{"compound": "C10H10ClNO4", "space_group": "P2_1/m, monoclinic", "method": "r²SCAN+rVV10 shifted to the HSE06 gap", "direct optical absorption onset E_onset at 1 μm⁻¹ [eV]": 4.35, "calculated absorption onset relative to the band gap [eV]": 0.37, "direct optical absorption onset E_onset at 10 μm⁻¹ [eV]": 4.74, "direct absorption coefficient at 589 nm [per μm]": 0.00, "photovoltaic efficiency limit of a 0.5 μm film from direct optical transitions [%]": 0.0}
{"compound": "KLiNpBr5", "space_group": "C2/c", "method": "r²SCAN+rVV10 shifted to the HSE06 gap", "direct optical absorption onset E_onset at 1 μm⁻¹ [eV]": 3.84, "calculated absorption onset relative to the band gap [eV]": 0.24, "direct optical absorption onset E_onset at 10 μm⁻¹ [eV]": 5.03, "direct absorption coefficient at 589 nm [per μm]": 0.00, "photovoltaic efficiency limit of a 0.5 μm film from direct optical transitions [%]": 0.3}
{"compound": "C12H12Cl4N2O4", "space_group": "C2/c", "method": "r²SCAN+rVV10 shifted to the HSE06 gap", "direct optical absorption onset E_onset at 1 μm⁻¹ [eV]": 5.04, "calculated absorption onset relative to the band gap [eV]": 0.03, "direct optical absorption onset E_onset at 10 μm⁻¹ [eV]": 5.06, "direct absorption coefficient at 589 nm [per μm]": 0.00, "photovoltaic efficiency limit of a 0.5 μm film from direct optical transitions [%]": 0.0}
{"compound": "lithium neodymium iron oxide LiNd2FeO6", "space_group": "R-3, rhombohedral", "method": "r²SCAN+U shifted to the HSE06 gap", "remark": "4f levels left out", "direct optical absorption onset E_onset at 1 μm⁻¹ [eV]": 2.85, "calculated absorption onset relative to the band gap [eV]": 0.19, "direct optical absorption onset E_onset at 10 μm⁻¹ [eV]": 3.02, "direct absorption coefficient at 589 nm [per μm]": 0.00, "photovoltaic efficiency limit of a 0.5 μm film from direct optical transitions [%]": 6.3}
{"compound": "KLiZn2Cl6", "space_group": "C2/c", "method": "r²SCAN+rVV10 shifted to the HSE06 gap", "direct optical absorption onset E_onset at 1 μm⁻¹ [eV]": 5.80, "calculated absorption onset relative to the band gap [eV]": 0.07, "direct optical absorption onset E_onset at 10 μm⁻¹ [eV]": 6.37, "direct absorption coefficient at 589 nm [per μm]": 0.00, "photovoltaic efficiency limit of a 0.5 μm film from direct optical transitions [%]": 0.0}
{"compound": "magnesium tungsten oxide Mg3WO6", "space_group": "P2_1/c, monoclinic", "method": "r²SCAN shifted to the HSE06 gap", "direct optical absorption onset E_onset at 1 μm⁻¹ [eV]": 4.71, "calculated absorption onset relative to the band gap [eV]": 0.05, "direct optical absorption onset E_onset at 10 μm⁻¹ [eV]": 4.94, "direct absorption coefficient at 589 nm [per μm]": 0.00, "photovoltaic efficiency limit of a 0.5 μm film from direct optical transitions [%]": 0.0}
{"compound": "thallium iron chloride TlFeCl5", "space_group": "P-1, triclinic", "method": "r²SCAN+U+rVV10 shifted to the HSE06 gap", "direct optical absorption onset E_onset at 1 μm⁻¹ [eV]": 2.94, "calculated absorption onset relative to the band gap [eV]": 0.18, "direct optical absorption onset E_onset at 10 μm⁻¹ [eV]": 3.04, "direct absorption coefficient at 589 nm [per μm]": 0.00, "photovoltaic efficiency limit of a 0.5 μm film from direct optical transitions [%]": 4.9}
{"compound": "CaSbF5", "space_group": "Cc, monoclinic", "method": "r²SCAN shifted to the HSE06 gap", "direct optical absorption onset E_onset at 1 μm⁻¹ [eV]": 6.34, "calculated absorption onset relative to the band gap [eV]": 0.29, "direct optical absorption onset E_onset at 10 μm⁻¹ [eV]": 6.51, "direct absorption coefficient at 589 nm [per μm]": 0.00, "photovoltaic efficiency limit of a 0.5 μm film from direct optical transitions [%]": 0.0}
{"compound": "Li4YOsO6", "space_group": "C2", "method": "r²SCAN shifted to the HSE06 gap", "direct optical absorption onset E_onset at 1 μm⁻¹ [eV]": 2.97, "calculated absorption onset relative to the band gap [eV]": 0.10, "direct optical absorption onset E_onset at 10 μm⁻¹ [eV]": 3.11, "direct absorption coefficient at 589 nm [per μm]": 0.00, "photovoltaic efficiency limit of a 0.5 μm film from direct optical transitions [%]": 3.5}
{"compound": "C6H4N6", "space_group": "P2_1/c, monoclinic", "method": "r²SCAN+rVV10 shifted to the HSE06 gap", "direct optical absorption onset E_onset at 1 μm⁻¹ [eV]": 4.02, "calculated absorption onset relative to the band gap [eV]": 0.09, "direct optical absorption onset E_onset at 10 μm⁻¹ [eV]": 4.28, "direct absorption coefficient at 589 nm [per μm]": 0.00, "photovoltaic efficiency limit of a 0.5 μm film from direct optical transitions [%]": 0.0}
{"compound": "phosphorus sesquisulfide", "space_group": "Pnma, orthorhombic", "method": "r²SCAN+rVV10 shifted to the HSE06 gap", "direct optical absorption onset E_onset at 1 μm⁻¹ [eV]": 3.32, "calculated absorption onset relative to the band gap [eV]": 0.08, "direct optical absorption onset E_onset at 10 μm⁻¹ [eV]": 4.32, "direct absorption coefficient at 589 nm [per μm]": 0.00, "photovoltaic efficiency limit of a 0.5 μm film from direct optical transitions [%]": 2.1}
{"compound": "NH4BeCl3", "space_group": "P1, triclinic", "method": "r²SCAN+rVV10 shifted to the HSE06 gap", "direct optical absorption onset E_onset at 1 μm⁻¹ [eV]": 6.87, "calculated absorption onset relative to the band gap [eV]": 0.20, "direct optical absorption onset E_onset at 10 μm⁻¹ [eV]": 7.80, "direct absorption coefficient at 589 nm [per μm]": 0.00, "photovoltaic efficiency limit of a 0.5 μm film from direct optical transitions [%]": 0.0}
{"compound": "arsenic triiodide", "space_group": "R-3, rhombohedral", "method": "r²SCAN+rVV10 shifted to the HSE06 gap", "direct optical absorption onset E_onset at 1 μm⁻¹ [eV]": 2.88, "calculated absorption onset relative to the band gap [eV]": 0.06, "direct optical absorption onset E_onset at 10 μm⁻¹ [eV]": 2.92, "direct absorption coefficient at 589 nm [per μm]": 0.00, "photovoltaic efficiency limit of a 0.5 μm film from direct optical transitions [%]": 5.9}
{"compound": "RbLiHfF6", "space_group": "P-31c", "method": "r²SCAN shifted to the HSE06 gap", "direct optical absorption onset E_onset at 1 μm⁻¹ [eV]": 9.66, "calculated absorption onset relative to the band gap [eV]": 0.15, "direct optical absorption onset E_onset at 10 μm⁻¹ [eV]": 10.07, "direct absorption coefficient at 589 nm [per μm]": 0.00, "photovoltaic efficiency limit of a 0.5 μm film from direct optical transitions [%]": 0.0}
{"compound": "barium calcium silver fluoride BaCa2AgF8", "space_group": "P-1, triclinic", "method": "r²SCAN shifted to the HSE06 gap", "direct optical absorption onset E_onset at 1 μm⁻¹ [eV]": 3.35, "calculated absorption onset relative to the band gap [eV]": 0.36, "direct optical absorption onset E_onset at 10 μm⁻¹ [eV]": 4.69, "direct absorption coefficient at 589 nm [per μm]": 0.00, "photovoltaic efficiency limit of a 0.5 μm film from direct optical transitions [%]": 1.3}
{"compound": "C13H13NOS", "space_group": "P2_1, monoclinic", "method": "r²SCAN+rVV10 shifted to the HSE06 gap", "direct optical absorption onset E_onset at 1 μm⁻¹ [eV]": 3.94, "calculated absorption onset relative to the band gap [eV]": 0.05, "direct optical absorption onset E_onset at 10 μm⁻¹ [eV]": 3.95, "direct absorption coefficient at 589 nm [per μm]": 0.00, "photovoltaic efficiency limit of a 0.5 μm film from direct optical transitions [%]": 0.1}